{"formula": "MoTa2CN2", "sg": "Amm2", "case": "(010) surface, film thickness 13.6 Å", "xc": "DFT (r2SCAN)", "D(E) averaged from about 0.2 eV below to about 0.2 eV above E_F [states/eV per atom]": 0.391}
{"formula": "ZnAgTi2", "sg": "P4/mmm", "case": "(110) surface, film thickness 6.0 Å", "xc": "DFT (LDA)", "D(E) averaged from about 0.2 eV below to about 0.2 eV above E_F [states/eV per atom]": 1.354, "maximum local spin moment [μ_B]": 0.000}
{"formula": "Ga3Nb", "sg": "I4/mmm", "case": "(100) surface, film thickness 9.4 Å", "xc": "optB86b-vdW", "D(E) averaged from about 0.2 eV below to about 0.2 eV above E_F [states/eV per atom]": 0.484}
{"formula": "NiSe", "sg": "P4/nmm", "case": "two-dimensional structure, 4-layer", "xc": "PBE+D3(BJ)", "D(E) averaged from about 0.2 eV below to about 0.2 eV above E_F [states/eV per atom]": 1.186}
{"formula": "Mn2SrAs2", "sg": "P-3m1", "case": "(11-20) surface, film thickness 4.0 Å", "xc": "DFT-PBEsol", "remark": "not the ground state", "D(E) averaged from about 0.2 eV below to about 0.2 eV above E_F [states/eV per atom]": 0.625, "electron spin polarization in an energy window around E_F [%]": -52.62, "maximum local spin moment [μ_B]": 2.982}
{"formula": "NiFeB2", "sg": "Amm2", "case": "(010) surface, film thickness 8.6 Å", "xc": "DFT-PBEsol", "D(E) averaged from about 0.2 eV below to about 0.2 eV above E_F [states/eV per atom]": 0.573, "electron spin polarization in an energy window around E_F [%]": -24.29, "maximum local spin moment [μ_B]": 1.826}
{"formula": "CrMoC2", "sg": "P-3m1", "case": "(10-10) surface, film thickness 4.9 Å", "xc": "rev-vdW-DF2", "remark": "doubtful", "D(E) averaged from about 0.2 eV below to about 0.2 eV above E_F [states/eV per atom]": 0.884}
{"formula": "Al6Co", "case": "slab cut parallel to the (100) plane, approx. thickness: 9 Å, orientation: {310} (parent cubic basis), substitution: Fe for outermost Al", "xc": "DFT-PBE", "remark": "doubtful", "D(E) averaged from about 0.2 eV below to about 0.2 eV above E_F [states/eV per atom]": 0.591, "electron spin polarization in an energy window around E_F [%]": -0.80}
{"formula": "TaZrS2Se2", "sg": "Pm", "case": "two-dimensional structure, 3-layer", "xc": "DFT (LDA)", "remark": "doubtful", "D(E) averaged from about 0.2 eV below to about 0.2 eV above E_F [states/eV per atom]": 0.418}
{"formula": "TaSiC2", "sg": "P6_3mc", "case": "(11-20) surface, film thickness 6.4 Å", "xc": "DFT-PBEsol", "D(E) averaged from about 0.2 eV below to about 0.2 eV above E_F [states/eV per atom]": 0.263}
{"formula": "1T-CrTe2", "sg": "P-3m1", "case": "sheet, 3 layers", "xc": "vdW-DF-C09", "D(E) averaged from about 0.2 eV below to about 0.2 eV above E_F [states/eV per atom]": 0.543, "electron spin polarization in an energy window around E_F [%]": 54.45, "maximum local spin moment [μ_B]": 2.708}
{"formula": "rock-salt AlAs", "sg": "Fm-3m", "xc": "r²SCAN+D4", "D(E) averaged from about 0.2 eV below to about 0.2 eV above E_F [states/eV per atom]": 0.342, "average electron speed at the Fermi level [10⁵ m/s]": 7.491}
{"formula": "omega-phase Zr", "case": "(0001) surface, film thickness 5.2 Å", "xc": "DFT (r2SCAN)", "D(E) averaged from about 0.2 eV below to about 0.2 eV above E_F [states/eV per atom]": 1.355}
{"formula": "C49 TiSi2", "sg": "Cmcm", "case": "(001) surface, film thickness 3.6 Å", "xc": "DFT-PBE", "remark": "doubtful", "D(E) averaged from about 0.2 eV below to about 0.2 eV above E_F [states/eV per atom]": 0.702}
{"formula": "Cu4Co", "sg": "C2/m", "xc": "DFT-PBEsol", "D(E) averaged from about 0.2 eV below to about 0.2 eV above E_F [states/eV per atom]": 0.736, "electron spin polarization in an energy window around E_F [%]": -53.91, "maximum local spin moment [μ_B]": 1.377}
{"formula": "CaSi", "case": "slab cut parallel to the (001) plane, thickness of about 8 Å, with substitution of the outermost Ca by Sr", "xc": "DFT-PBE", "D(E) averaged from about 0.2 eV below to about 0.2 eV above E_F [states/eV per atom]": 0.480}